* GdCl3 (P6_3/m): r2SCAN shifted to the HSE06 gap refractive index at 589 nm (across c) 1.88, refractive index at 589 nm (along c) 1.93
* RbCaSbCl6 (P312): r2SCAN shifted to the HSE06 gap+SOC refractive index at 589 nm (across c) 1.88, refractive index at 589 nm (along c) 1.85
* AgPt2S3 (P-3m1): r2SCAN shifted to the HSE06 gap refractive index at 589 nm (across c) 3.34, refractive index at 589 nm (along c) 3.67
* K4ThO4 (C2/m): r2SCAN shifted to the HSE06 gap refractive index at 589 nm (at 29° from a) 1.75, refractive index at 589 nm (along b) 1.77, refractive index at 589 nm (at 60° from c) 1.81
* MnInAlS4 (I-4): r2SCAN shifted to the HSE06 gap refractive index at 589 nm (across c) 2.35, refractive index at 589 nm (along c) 2.33
* AgCd2GaS4 (I-42m): r2SCAN shifted to the HSE06 gap refractive index at 589 nm (across c) 2.54, refractive index at 589 nm (along c) 2.60
* C7H7Br2N (P2_1/c): r2SCAN+rVV10 shifted to the HSE06 gap refractive index at 589 nm (at 3° from c) 1.74, refractive index at 589 nm (along b) 1.86, refractive index at 589 nm (nearly perpendicular to the bc plane) 2.02
* Ca5N2Se2 (C2/m): r2SCAN shifted to the HSE06 gap refractive index at 589 nm (along b) 2.49, refractive index at 589 nm (along a) 2.51, refractive index at 589 nm (perpendicular to the ab plane) 2.55